Computed values

Within HSE06, an O vacancy defect near the interface of an amorphous Al2O3 film with a β-Ga2O3(-201) substrate (1.9 Å into the amorphous Al2O3 from interface 2, at a site bonded to 3 Al, Fermi level at the VBM of β-Ga2O3, against O2 molecules) (remark: one site in one model; not checked against measurements) is found to have a formation energy (charge +1) of 2.73 eV and a formation energy (charge 0) of 6.71 eV.
A C atom (bonded to H, 2 C and Ru; one of 9 alike) of intact adsorbed RuCp2 on clean Si(100)-p(2×2) surface with asymmetric dimers (areal coverage of 0.85 per square nanometer) was studied in HSE06 ΔSCF on r2SCAN+rVV10 geometries (remark: not checked against measurements; partly dissociated, with a bond stretched by over 18%), where its core-level C 1s binding-energy shift (relative to C bonded to H, 2 C and Ru in gaseous RuCp2) equals -0.07 eV.
A Zn atom (neighbours O at 1.91, 1.91, 1.97 and 2.39 Å; nearest metal Ga at 2.84 Å; 2.69 Å from the defect) at an O vacancy (charge +2; the missing O was bonded to 1 In, 1 Ga and 1 Zn; nearest metals In at 2.2 Å, Ga at 2.4 Å, Zn at 2.7 Å, Zn at 2.8 Å and In at 3.2 Å) in non-crystalline InGaZnO4 was studied in r2SCAN ΔSCF (remark: not checked against measurements; a learned potential made the glass; without the cell's charged background, about 0.2 eV higher per unit of positive charge), where its core-level Zn 2p binding-energy shift (relative to its element's mean in the defect-free film) equals 0.73 eV.
An O atom (bonded to 2 In and 1 Zn at 1.98 to 2.09 Å) in a-InGaZnO (In:Ga:Zn = 2:1:1) (defect-free, melt-quenched sample 2) was studied in r2SCAN (remark: such values missed their lab check; a learned potential made the glass), where its quadrupole coupling C_Q of ¹⁷O equals 3.82 MHz and its field-gradient asymmetry η equals 0.79.
Within detailed balance with unit sticking on optB88-vdW//rev-vdW-DF2, HCHO adsorbed on RhAl(110) exposing both Al and Rh atoms (remark: the same calculation in rev-vdW-DF2 missed its lab check on binding energies) is found to have a log10 of the desorption rate constant in s⁻¹ (200 °C) of 5.0, a log10 of the desorption rate constant in s⁻¹ (300 °C) of 7.1 and a log10 of the desorption rate constant in s⁻¹ (400 °C) of 8.5.
Within r2SCAN-D4//ωB97X-D3(BJ), the reaction IrCl(CO)2(g) + e⁻ → IrCl(CO)⁻(g) + CO⁺(g) + e⁻ (remark: not checked against measurements) is found to have a thermochemical threshold energy at 0 K of 13.49 eV.
Al(CH3CH(CH2)CH3)3 adsorbed on Al-terminated θ-CuAl2(001) precovered with 1.6 CH3CH(CH2)CH3 per nm² (surface cell area 1.83 nm²) was studied in RPBE//rev-vdW-DF2 (remark: the same calculation in rev-vdW-DF2 missed its lab check on clean surfaces; the layer rearranges into a lower form than its reference; an adsorbed state may be short-lived; it may split as it lands), where its adsorption energy (negative if bound) equals 0.57 eV.
The reaction Hf* + NH3(g) → Hf(NH3)* at a top Hf atom (originally bonded to 6 F) on HfF4(100) surface (1.52 nm² surface cell) was studied in HSE06-D3(BJ)//r2SCAN+rVV10 (remark: not checked against measurements), where its reaction energy of the ligand's uptake equals -1.64 eV.
A surface Mo atom (bonded to 10 Mo, and to 3 C of the adsorbate; 0.1 Å above the adsorbate-free surface's top heavy atom) beside reacted PhSH (split into C6H5S (on Mo) and H (on Mo)) on adsorbate-free Mo (110) facet (areal coverage of 0.89 per square nanometer) was studied in r2SCAN+rVV10 (remark: other products may be lower), where its shortest bond length Mo-Mo equals 2.71 Å, its longest bond length Mo-Mo equals 3.17 Å, its shortest bond length Mo-C (to the adsorbate) equals 2.21 Å and its longest bond length Mo-C (to the adsorbate) equals 2.60 Å.
Within r2SCAN with spin–orbit coupling, nickeline (NiAs) (space group P63/mmc) (remark: not checked against measurements; the lattice has imaginary phonons at 295 K in one or more functionals) is found to have a product ρλ of resistivity and mean free path (constant mean free path, along a) of 8.91 ×10⁻¹⁶ Ω m², a product ρλ of resistivity and mean free path (constant mean free path, along c) of 7.88 ×10⁻¹⁶ Ω m² and a product ρλ of resistivity and mean free path (constant mean free path, averaged over directions) of 8.54 ×10⁻¹⁶ Ω m².
a coherently strained Ir film on bare MgO(100) (3 atomic layers thick) was studied in r2SCAN+rVV10, where its work function equals 5.56 eV, its shortest distance from the first layer to substrate O equals 2.20 Å, its Bader charge per atom of the first layer equals -0.26 e, its magnitude of the top layer's Hirshfeld spin moment per atom equals 0.00 μB and its top layer's d-band centre relative to the Fermi level equals -1.82 eV.
the elementary step Al(CH3O)I* + * → Al(CH3O)* + I* on Al3Ta(110) with Al termination was studied in harmonic transition-state theory on rev-vdW-DF2 (remark: this method missed its lab check on barriers; the surface itself rearranges), where its log10 of the forward rate constant in s⁻¹ (200 °C) equals 4.1, its log10 of the forward rate constant in s⁻¹ (300 °C) equals 5.6 and its log10 of the forward rate constant in s⁻¹ (400 °C) equals 6.6.
a-HfO2/a-InGaZn4O7 interface with a nearby oxygen vacancy (site in the amorphous InGaZn4O7 film, 2.9 Å off interface 2, bonds to 1 gallium and 3 zinc) was studied in TASK (remark: one site in one model; a lower structure may be missing; the same calculation in HSE06 missed its lab check), where its effective correlation energy U (charge +1) equals -0.38 eV.
polar o-ZrO2 with 12.5% of the cations replaced by In and 3.12% of the O sites left vacant as compensation (zero pressure, single Zr28In4O62 SQS realization, uniform (no nucleation or domain walls) switching via Pbcm with through-plane O displacement past the cations) was studied in PBEsol (remark: not checked against measurements), where its switching barrier equals 131.0 meV per formula unit, its energy of the reversed state relative to the start, with the dopants left in place equals 6.0 meV per formula unit and its spontaneous polarization (half the charge switched along c) equals 68.5 μC/cm².
Within optB88-vdW//r2SCAN+rVV10, the reaction MoCl5 → MoCl4* + Cl* on bare (110) face of NiAl (0.92 nm² supercell) (remark: not checked against measurements) is found to have a reaction energy (from the separated reactants to the adsorbed products, with the surface annealed) of -3.27 eV.
Within TASK on r2SCAN geometries, the four-layer hexagonal inclusion on (111) in BP (space group F-43m) (interface pair recurring every 50 Å) (remark: not checked against measurements; a shift away from the gap comes only from the repetition) is found to have a calculated band gap narrowing of 0.104 eV, a valence band edge relative to the perfect crystal's of 0.148 eV and a conduction band edge relative to the perfect crystal's of 0.044 eV.
rock-salt Al0.67Sc0.33N co-doped with 4.17 at.% Ca and 4.17 at.% Si (cation basis) (unstressed, disorder represented by a single Al28Sc16Si2Ca2N48 quasirandom cell) was studied in r2SCAN+rVV10, where its effective coordination number of Si equals 5.4, its mean bond length of Si equals 1.948 Å, its effective coordination number of N equals 5.6 and its mean bond length of N equals 2.095 Å.
Within LAK on r2SCAN geometries, an In atom (bonded to 5 O; 3.05 Å from the defect) at an O vacancy (charge +2; the missing O was bonded to 1 In, 1 Ga and 2 Zn; nearest metals Zn at 2.1 Å, Zn at 2.2 Å, In at 2.4 Å, Ga at 2.5 Å and In at 3.0 Å) in amorphous In-Ga-Zn oxide (In:Ga:Zn = 2:1:3) (remark: such values missed their lab check, which had only other elements; a learned potential made the glass) is found to have a quadrupole coupling C_Q of ¹¹⁵In of 167 MHz.
Within a mean-field microkinetic model on rev-vdW-DF2 (worse than guessing on published processes), the thermal ALD cycle Ru(CH2CHCHCH2)(CO)3 / purge / N2H4 / purge for Ru on Ru(0001) (doses: 10 Pa for 2 s then 100 Pa for 10 s, with 5 s purges) (remark: this model missed its lab check; the precursor already loosens a ligand as it lands; the model has no sink for the precursor's carbon, so any that stays limits growth; no sign that the precursor is stable; rests on which adsorbates are assumed to crowd each other; the precursor may go on decomposing, so the real window may end far lower; the film may be impure) is found to have a highest temperature of the ALD window (scanned from 50 to 400 °C) of 400 °C.
gaseous C4H2 (name: butadiyne) was studied in PBE0-D3(BJ)//ωB97X-D3(BJ) (remark: this method's mean absolute error is over its lab check's limit; the ion is at best metastable), where its adiabatic electron affinity equals -0.09 eV.
A Cl atom (in Cl3HfOZn; bonded to Hf; one of 3 alike) of the adsorbed product of the step Zn-O-H* + HfCl4 → Zn-O-HfCl3* + HCl (earlier: ZnMe2 binds at O-H and loses Me as CH4, then H2O replaces the grafted group's Me with OH, releasing CH4) on α-cristobalite SiO2(101) surface with 4.9 single silanol groups per nm² (areal coverage of 0.61 per square nanometer) was studied in HSE06 ΔSCF on r2SCAN+rVV10 geometries (remark: not checked against measurements; the product may have lower forms), where its core-level Cl 2p3/2 binding-energy shift (relative to Cl bonded to Hf in gaseous HfCl4) equals -1.06 eV.
Within PBEsol ΔSCF on r2SCAN+rVV10 geometries, a Co atom (in C6H5CoO; bonded to 6 C, and to 3 W of the surface) of reacted CoCp(CO)2 (split into C6H5CoO (on W) and CO (on W)) on bare W(110) (coverage 0.88 per nm²) (remark: its lab check passed, but had no case like this; its calibration, in a metal, may not carry over; other products may be lower; less sure for a transition metal in a compound) is found to have a core-level Co 2p3/2 binding energy (from the Fermi level, calibrated to one measured line) of 778.92 eV.
Within r2SCAN, the interstitial-substitutional N-O pair, with O replacing Ir and displaced from the ideal lattice site, in Ir (space group Fm-3m) (108 atoms in the defect-free supercell) (remark: not checked against measurements; may include binding to the vacancy beside O; the interaction reaches far, so further shells and periodic images may matter; only an order of magnitude, with no vibrational entropy) is found to have a log10 of the equilibrium pairing constant (the pairs' concentration over the product of the lone atoms', all per host atom, in dilute solution at 100 °C) of 11.0 and a log10 of the equilibrium pairing constant (the pairs' concentration over the product of the lone atoms', all per host atom, in dilute solution at 400 °C) of 6.2.
Within r2SCAN+rVV10, initially bare CoSi2(111), ending in a Si-Co-Si trilayer, after adsorbing 24.6 F per nm² (1.10 nm² cell) (remark: a rebuilt layer, which a real surface needn't reach) is found to have a mean Bader charge (added F bonded to 1 Si) of -0.86 e and a mean F-Si bond length (added F bonded to 1 Si) of 1.588 Å.
Within scalar-relativistic r2SCAN, the Sr + Y system (two neutral atoms in free space) (for the lowest-energy unrestricted determinant found) is found to have an expectation value of S² (1.3 Å apart) of 3.76, an expectation value of S² (1.4 Å apart) of 3.76, an expectation value of S² (1.5 Å apart) of 3.76, an expectation value of S² (1.6 Å apart) of 3.76, an expectation value of S² (1.8 Å apart) of 3.77 and an expectation value of S² (2 Å apart) of 3.78.
Within HSE06, an O-on-P substitution (O_P) in zinc-blende GaP (atoms exchanged with reservoirs of the pure elements) (remark: not checked against measurements) is found to have a formation energy with Fermi level in mid gap of -0.13 eV, a most stable charge with Fermi level in mid gap of 1 e, a formation energy with Fermi level at valence band top (charge +1) of -1.26 eV, a formation energy with Fermi level at valence band top (charge 0) of 0.14 eV and a formation energy with Fermi level at valence band top (charge -1) of 1.81 eV.
Within r2SCAN, the fcc Cu(001) / Ni-terminated CsCl-type NiAl(001) junction (listed from the bottom up, matched at 5:4 surface cells, strained by up to 0.7%, each crystal's close-packed rows turned from the last one's by 27°) (remark: an idealized interface) is found to have a net Bader charge per area of the lower Cu of 0.2 e/nm² and a net Bader charge per area of the upper NiAl of -0.2 e/nm².
Within r2SCAN+rVV10, the reaction Si-O + HF → Si-F + H-O of one molecule with one Si-O bond in CH2-bridged OSG (SiCOH) with CH2 at 25% of the bridging sites (modeled as Si32C16O48H32) (transition structure for scission of a representative 1.62 Å bond in a 144° Si–O–Si bridge, target Si bound to 4 O, departing O to 2 Si) (remark: the glass is a bond-switching model) is found to have a Bader charge of the attacked Si of 3.27 e, a Bader charge of the leaving O of -1.56 e, a Bader charge of the molecule's F of -0.82 e and a Bader charge of the transferred H of 0.69 e.
free-standing 1T-PtSe2 ML with CH in place of one Se atom was studied in HSE06 (remark: a hybrid suits the metal reservoir poorly; a lower bound, as the guest's own compounds aren't counted; not checked against measurements), where its formation energy when neutral (Pt-rich, with C from graphite and H from H2 gas) equals 2.58 eV and its formation energy when neutral (Se-rich, with C from graphite and H from H2 gas) equals 3.36 eV.
a three-Ga-backed N dangling-bond trap near SiO2 on polar-face GaN (0.8 Å into the GaN from interface 2, the N face, (000-1), of GaN against SiO2, total charge 0, reaction: N• + H2 → N-H + H) was studied in HSE06 (remark: one path at one site in one model; not checked against measurements), where its reverse barrier equals 0.76 eV.
A vacancy of Ga next to interstitial H in wurtzite GaN (space group P63mc) (charge -1, C1 but nearly Cs symmetry, local vibrational mode: the 4th highest of 4, mostly of atoms other than the defect's H, in a phonon gap) was studied in r2SCAN, where its share of the mode's kinetic energy (on an N 1.03 Å from the defect's H) equals 0.69 and its share of the mode's kinetic energy (on the defect's H) equals 0.05.
Within r2SCAN-D4//ωB97X-D3(BJ), the gas-phase ion-pair formation e⁻ + SiCl2(NMe2)2 → SiCl2(NMe2)⁺ + NMe2⁻ + e⁻ (remark: not checked against measurements) is found to have a thermochemical threshold energy at 0 K of 10.14 eV.